Simulation summary

Formula & Case & Functional & Remark & Result \\
\hline
pristine W(110) & reaction Zr(NMe2)4 → C8H23N4Zr* + H* (by C-H scission; Zr(NMe2)4 = tetrakis(dimethylamido)zirconium) at a full inhibitor layer of butanethiol (bound by BuSH → C4H9S* + ½ H2; 6.1 per nm²), 1.48 nm² cell, gas at 10 Pa & transition-state theory on optB88-vdW//r²SCAN+rVV10 & not checked against measurements; from a constrained structure, not a true saddle; with estimated vibrations & Arrhenius activation energy at 250 °C, relative to the adsorbed state 7.12 eV; log10 of the forward rate constant from the adsorbed state (s⁻¹) at 250 °C -60.7; log10 of the reactive sticking probability at 250 °C -74.2 \\
pristine Ru(0001) & reaction CoCp2 → C10H9Co* + H* (by C-H scission; CoCp2 = bis(cyclopentadienyl)cobalt) at a full inhibitor layer of butanethiol (bound by BuSH → C4H9S* + ½ H2; 5.7 per nm²), less one molecule per cell,, 1.57 nm² cell, gas at 10 Pa & transition-state theory on rev-vdW-DF2//r²SCAN+rVV10 & not checked against measurements; the inhibitors move aside, over an unknown barrier; with estimated vibrations & Arrhenius activation energy at 250 °C, relative to the adsorbed state 0.84 eV; log10 of the forward rate constant from the adsorbed state (s⁻¹) at 250 °C 3.6; lg(k_rev/s⁻¹), T = 250 °C 6.3; log10 of the reactive sticking probability at 250 °C -9.5 \\
alpha-cristobalite SiO2(101) with 4.9 surface hydroxyls per nm² present as single silanols & reaction O-H* + Ru(tmm)(CO)3 → O-Ru(CO)3(tmm·H)* (Ru(tmm)(CO)3 = tricarbonyl(trimethylenemethane)ruthenium), 1.63 nm² cell, gas at 10 Pa & transition-state theory on HSE06-D3(BJ)//r²SCAN+rVV10 & r2SCAN+rVV10 missed its lab check on sticking probabilities; the saddle may be that of another motion & Arrhenius activation energy at 250 °C, relative to the adsorbed state 1.16 eV; log10 of the forward rate constant from the adsorbed state (s⁻¹) at 250 °C 0.4; lg(k_rev/s⁻¹), T = 250 °C 1.7; log10 of the one-way (forward) rate per site in s⁻¹ at 250 °C, with no reverse reaction -7.0 \\
Si0.5Ge0.5(100) with Si–Ge dimers each carrying OH on the Si and H on the Ge, the OH alternating sides along the row & reaction O-[C3H9Si]* + Hf(NMe2)4 → O-Hf(NMe2)3* + [C3H9Si]NMe2 (Hf(NMe2)4 = tetrakis(dimethylamido)hafnium) at a full inhibitor layer of (dimethylamino)trimethylsilane (bound by SiMe3(NMe2) + H* → SiC3H9* + C2H7N; 3.3 per nm²), 1.22 nm² cell, gas at 10 Pa & transition-state theory on HSE06-D3(BJ)//r²SCAN+rVV10 & not checked against measurements; from a constrained structure, not a true saddle; one random arrangement of the alloy; with estimated vibrations & Arrhenius activation energy at 250 °C, relative to the adsorbed state 3.39 eV; log10 of the forward rate constant from the adsorbed state (s⁻¹) at 250 °C -23.9; log10 of the reactive sticking probability at 250 °C -38.1 \\
amorphous HfO2 surface bearing 6.7 OH groups per nm² & reaction C2F3O2* + H2O → CF3COOH + OH* at a full inhibitor layer of CF3COOH (bound by CF3COOH + OH* → C2O2F3* + H2O; 4.2 per nm²), 1.19 nm² cell, gas at 10 Pa & transition-state theory on ωB97M-V//r²SCAN+rVV10 & r2SCAN+rVV10 missed its lab check on layers' densities and losses; a higher saddle may lie on the way; one patch of a glass that a learned potential made & Arrhenius activation energy at 250 °C, relative to the adsorbed state 1.65 eV; log10 of the forward rate constant from the adsorbed state (s⁻¹) at 250 °C -3.3; lg(k_rev/s⁻¹), T = 250 °C 11.7; log10 of the reactive sticking probability at 250 °C -9.3 \\
AlN(0001), with NH2 on three in four of the top Al atoms and NH3 on the rest, carrying the product of N-H* + RuCp2 → N-Ru(C5H5)* + CpH & reaction Ru(C5H5)* + H2 → RuH* + CpH, 1.00 nm² cell, gas at 10 Pa & transition-state theory on HSE06-D3(BJ)//r²SCAN+rVV10 & not checked against measurements; a structure isn't fully relaxed; an approximate top, which may be no true saddle; the polar slab has an unscreened field; the reference surface relaxed to a lower form; the saddle covers only part of the step & Arrhenius activation energy at 250 °C, relative to the adsorbed state 1.73 eV; log10 of the forward rate constant from the adsorbed state (s⁻¹) at 250 °C -5.9; lg(k_rev/s⁻¹), T = 250 °C 8.1; log10 of the one-way (forward) rate per site in s⁻¹ at 250 °C, with no reverse reaction -13.3 \\
bare TiN(100) & reaction W(CO)6 → W(CO)5* + CO* at a full inhibitor layer of aniline (bound by aniline → C6H6N* + ½ H2; 4.5 per nm²), 1.78 nm² cell, gas at 10 Pa & transition-state theory on r²SCAN+rVV10 & not checked against measurements; an unconfirmed saddle; its electronic state is in doubt; with estimated vibrations & Arrhenius activation energy at 250 °C, relative to the adsorbed state 2.32 eV; log10 of the forward rate constant from the adsorbed state (s⁻¹) at 250 °C -11.5; log10 of the one-way (forward) rate per site in s⁻¹ at 250 °C, with no reverse reaction -21.9 \\
model native oxide of W: a-WO3, 4.1 OH nm⁻² & reaction C5H13O3Si* + H2 → C5H14O3Si + H* at a full inhibitor layer of trimethoxy(propyl)silane (bound by Si(nPr)(OMe)3 + H* → SiC5H13O2* + CH4O; 2.0 per nm²), 1.46 nm² cell, gas at 10 Pa & transition-state theory on ωB97M-V//r²SCAN+rVV10 & r2SCAN+rVV10 missed its lab check on layers' densities and losses; one patch of a glass that a learned potential made; the adsorbed and transition states count from slightly different forms of the surface; the reference surface relaxed to a lower form & Arrhenius activation energy at 250 °C, relative to the adsorbed state 2.26 eV; log10 of the forward rate constant from the adsorbed state (s⁻¹) at 250 °C -11.7 \\
bare Mo(110) & reaction [C6H6N]* + Si(OH)(OtBu)3 → OH* + [C6H6N]Si(OtBu)3* (Si(OH)(OtBu)3 = tris(tert-butoxy)(hydroxy)silane) at a full inhibitor layer of aniline (bound by aniline → C6H6N* + ½ H2; 2.6 per nm²), 1.54 nm² cell, gas at 10 Pa & transition-state theory on optB88-vdW//r²SCAN+rVV10 & not checked against measurements; with estimated vibrations & Arrhenius activation energy at 250 °C, relative to the adsorbed state 2.39 eV; log10 of the forward rate constant from the adsorbed state (s⁻¹) at 250 °C -10.9; lg(k_rev/s⁻¹), T = 250 °C -3.5; log10 of the one-way (forward) rate per site in s⁻¹ at 250 °C, with no reverse reaction -16.2 \\
amorphous Al2O3 surface bearing 7.2 OH groups per nm² & reaction [C8H17O3P]H* + MoO2Cl2 → [C8H17O3P]MoO2Cl* + HCl at a full inhibitor layer of octylphosphonic acid (bound by OctPO3H2 → OctPO3H2*; 4.5 per nm²), less one molecule per cell,, 1.11 nm² cell, gas at 10 Pa & transition-state theory on rev-vdW-DF2//r²SCAN+rVV10 & not checked against measurements; from a constrained structure, not a true saddle; one patch of a glass that a learned potential made; the products lie above the transition state; the reference layer relaxed to a lower form; the slab has a lower form; with estimated vibrations & Arrhenius activation energy at 400 °C, relative to the adsorbed state 0.50 eV; log10 of the forward rate constant from the adsorbed state (s⁻¹) at 400 °C 9.5; log10 of the reactive sticking probability at 400 °C -4.7 \\
bare Cu(111) & reaction Ru(EtCp)2 → C14H17Ru* + H* (by C-H scission; Ru(EtCp)2 = bis(ethylcyclopentadienyl)ruthenium) at a full inhibitor layer of thiophene (bound by thiophene → C4H3S* + ½ H2; 4.7 per nm²), 1.48 nm² cell, gas at 10 Pa & transition-state theory on optB88-vdW//r²SCAN+rVV10 & not checked against measurements; a higher saddle may lie on the way; an unconfirmed saddle; the inhibitors move aside, over an unknown barrier; with estimated vibrations & Arrhenius activation energy at 250 °C, relative to the adsorbed state 2.76 eV; log10 of the forward rate constant from the adsorbed state (s⁻¹) at 250 °C -12.8; lg(k_rev/s⁻¹), T = 250 °C 5.4; log10 of the reactive sticking probability at 250 °C -23.3 \\
β-Si3N4(0001) with 6.0 OH and 6.0 NH per nm², carrying the product of O-H* + Mo(PhEt)2 → O-Mo(PhEt)(PhEt·H)* & reaction Mo(PhEt)(PhEt·H)* + H2 → MoH(PhEt)(PhEt·H)* + H* (with that H on an atom that held the fragment), 1.50 nm² cell, gas at 10 Pa & transition-state theory on HSE06-D3(BJ)//r²SCAN+rVV10 & not checked against measurements; a lower path may exist; the reference surface relaxed to a lower form; the slab has a lower form; the surface rearranged as it relaxed & Arrhenius activation energy at 250 °C, relative to the adsorbed state 0.97 eV; log10 of the forward rate constant from the adsorbed state (s⁻¹) at 250 °C 1.5; log10 of the one-way (forward) rate per site in s⁻¹ at 250 °C, with no reverse reaction -6.1 \\
pristine Pt(111) & reaction Ru(acac)2(CO)2 → C12H13O6Ru* + H* (by C-H scission; Ru(acac)2(CO)2 = bis(acetylacetonato)dicarbonylruthenium), 1.67 nm² cell, gas at 10 Pa & transition-state theory on r²SCAN+rVV10 & this method missed its lab check on sticking probabilities; the adsorbed molecule has a nearly broken bond & Arrhenius activation energy at 250 °C, relative to the adsorbed state 0.67 eV; log10 of the forward prefactor in s⁻¹ at 250 °C, with the adsorbed state as the initial state 12.6; log10 of the forward rate constant from the adsorbed state (s⁻¹) at 250 °C 6.2 \\
(110)-oriented silicon terminated with one hydrogen per topmost surface atom & reaction Si-H* + Hf(MeCp)2Me(OMe) → Si-Hf(MeCp)2(OMe)* + CH4 (Hf(MeCp)2Me(OMe) = methoxo(methyl)bis(methylcyclopentadienyl)hafnium), 1.25 nm² cell, gas at 10 Pa & transition-state theory on r²SCAN+rVV10 & this method missed its lab check on sticking probabilities & Arrhenius activation energy at 250 °C, relative to the adsorbed state 1.47 eV; log10 of the forward prefactor in s⁻¹ at 250 °C, with the adsorbed state as the initial state 11.8; log10 of the forward rate constant from the adsorbed state (s⁻¹) at 250 °C -2.3; lg(k_rev/s⁻¹), T = 250 °C -2.5; log10 of the reactive sticking probability at 250 °C -16.0 \\
bare tetragonal W2N(001), β-Mo2N-type & reaction Ru(EtCp)2 → C14H17Ru* + H* (by C-H scission, on the surface's metal atoms; Ru(EtCp)2 = bis(ethylcyclopentadienyl)ruthenium) at a full inhibitor layer of (dimethylamino)trimethylsilane (bound by SiMe3(NMe2) → SiC5H14N* + ½ H2; 2.0 per nm²), 1.46 nm² cell, gas at 10 Pa & transition-state theory on optB88-vdW//r²SCAN+rVV10 & not checked against measurements; its electronic state is in doubt; the slab has a lower form; the top may be a constrained point on the way into the layer; with estimated vibrations & Arrhenius activation energy at 250 °C, relative to the adsorbed state 1.49 eV; log10 of the forward rate constant from the adsorbed state (s⁻¹) at 250 °C -2.6; lg(k_rev/s⁻¹), T = 250 °C 9.3; log10 of the reactive sticking probability at 250 °C -9.9 \\
a-Si2N2O (NH2: 1.7 nm⁻², OH: 3.4 nm⁻², NH: 3.4 nm⁻²) & reaction O-H* + Ru(EtCp)2 → O-Ru(EtCp)* + EtCpH (Ru(EtCp)2 = bis(ethylcyclopentadienyl)ruthenium) at a full inhibitor layer of (dimethylamino)trimethylsilane (bound by SiMe3(NMe2) + H* → SiC3H9* + C2H7N; 2.5 per nm²), less one molecule per cell,, 1.18 nm² cell, gas at 10 Pa & transition-state theory on optB88-vdW//r²SCAN+rVV10 & not checked against measurements; its edge-sharing tetrahedra may be unusually reactive; one patch of a glass that a learned potential made; the slab has a lower form; with estimated vibrations & Arrhenius activation energy at 250 °C, relative to the adsorbed state 2.48 eV; log10 of the forward rate constant from the adsorbed state (s⁻¹) at 250 °C -11.1; lg(k_rev/s⁻¹), T = 250 °C 8.9; log10 of the reactive sticking probability at 250 °C -21.0 \\